Simulation summary

| crystal | symmetry | case | functional | remark | result |
|---|---|---|---|---|---|
| CoFe6Ge | P4/mmm | - | DFT (LDA) | - | density of states within about 0.2 eV of the Fermi energy 0.950 states/eV per atom; degree of spin polarisation around E_F -18.79 %; largest on-site spin moment 2.313 Bohr magnetons |
| Cd3Mg2Se3Te2 | R3m | (10-10) biaxial strain, ε_∥ = -4.5%, ε_⊥ = 0 | PET-MAD-S 1.6+D3(BJ) (machine-learned potential) | - | strain energy per atom 41.53 meV atom⁻¹; ⟨σ_∥⟩ (tension positive) -5.409 GPa |
| Lu2C2N4O | C2/c | - | DFT (r2SCAN) | - | theoretical density 7.301 g cm⁻³; nearest-neighbor distance averaged over all atoms 1.565 Å; length of lattice vector a 12.62 Å; cell length b 5.762 Å; c lattice constant 5.747 Å; interaxial angle β in the conventional cell 103.8 ° |
| Ni2PdWGe2 | P4mm | - | HISS | - | average volume per atom 13.3 A^3/atom |
| Bi4CaSrBa2Ag4 | C2/m | - | DFT (PBEsol) | without LO-TO splitting | top zone-centre optical mode 157 cm-1 |
| Zn5Ag | Cmmm | - | PET-OMat-S (machine-learned potential) | - | wavenumber of the lowest-lying optical phonon at the Brillouin zone centre (negative if imaginary) 66.13 cm-1 |
| PdCo3Fe4B4 | Amm2 | sheared by +3.6% between the [100] and [010] axes | DFT (r2SCAN) | - | density of states within about 0.4 eV of the Fermi energy 0.567 states/eV per atom; degree of spin polarisation around E_F -51.96 %; largest on-site spin moment 2.463 Bohr magnetons |
| C14H8S2 | P2_1/c | - | MACE-MPA-0+D3(BJ) (machine-learned potential) | - | average volume per atom 11.2 A^3/atom |
| ordered MgAs0.5P3.5 | P1 | uniaxial [001] strain of -3% | DFT (r2SCAN) | - | strain energy per atom 6.917 meV atom⁻¹; uniaxial stress σ (positive in tension) -3.631 GPa |
| AlScAg2O4 | R-3m | - | MS-B86bl | doubtful | harmonic mean of the directional hole effective masses 1.083 m_e |
| ScGeBiTe4 | - | sheet, +1% equibiaxial in-plane strain | hybrid DFT (HSE06) | - | nearest-neighbor distance averaged over all atoms 2.962 Å; thickness between the outermost atoms 10.52 Å; shortest Te–X distance (X in the first shell) 2.858 Å; longest Te–neighbour distance in the first coordination sphere 3.260 Å |
| Pb3STe2 | P3m1 | - | DFT (r2SCAN) | - | harmonic mean of the directional hole effective masses 0.327 m_e |
| C13H11Br2N2Sb | Cm | (001) biaxial strain, ε_∥ = +1.6%, ε_⊥ = 0 | hybrid DFT (HSE06) | - | computed lowest direct bandgap 3.002 eV; strain energy per atom 0.195 meV atom⁻¹; ⟨σ_∥⟩ (tension positive) 0.148 GPa |
| MoRuCoAl | Pmmm | - | DFT (r2SCAN) | - | bulk modulus B_0 229 GPa |
| Ga2Zn2MgSr | P-3m1 | - | hybrid DFT (HSE06) | doubtful: it includes the strain energy of another functional's geometry | formation energy from the elements -0.30 eV atom⁻¹ |
| CoRh2W | Ama2 | - | hybrid DFT (HSE06) | - | computed energy band gap 0.00 eV |